{"formula": "O in fcc Ir (at the Σ3 (112)[1-10] STGB)", "case": "1.38 solute atoms per nm²", "xc": "DFT-PBEsol", "remark": "the same calculation in r2SCAN missed its lab check", "segregation energy at the most stable site, relative to the most stable site in bulk Ir (negative = bound) [eV]": -0.87}